LAK on r²SCAN geometries run on amorphous InGaZnO4 (cooled at 3 K/ps), O atom (bonded to 2 In and 1 Ga at 1.83 to 2.24 Å), defect-free, quenched sample 1 (remark: such values missed their lab check; a learned potential made the glass) finished: C_Q (e²qQ/h) of ¹⁷O = 4.61 MHz